Calculated properties

We ran LAK on r²SCAN geometries on an In atom (neighbours O at 2.00, 2.13, 2.17, 2.19 and 2.21 Å; nearest metal Ga at 3.05 Å; 5.24 Å from the defect) at an O vacancy holding one H (charge 0; as H on metal; the missing O was bonded to 1 In and 2 Ga; nearest metals Ga at 1.6 Å, Ga at 1.9 Å, In at 2.5 Å, Zn at 3.3 Å and In at 3.5 Å) in amorphous InGaZnO_x (In/Ga/Zn molar ratio 1/3/2) (remark: a learned potential made the glass; it may ionize in a larger cell; this form is never the stable one in HSE06) and found that its spin-up minus spin-down s-electron count in the atomic PAW sphere is 0.002 electrons, its on-site p spin magnetisation within the PAW radius is 0.000 electrons and its nd↑ − nd↓ in the atom's PAW sphere is 0.001 electrons.
We ran rev-vdW-DF2 on CH3CO on Rh(111) (remark: this method missed its lab check) and found that its formation energy (gas-phase references: CH4, H2O, H2) is 1.43 eV.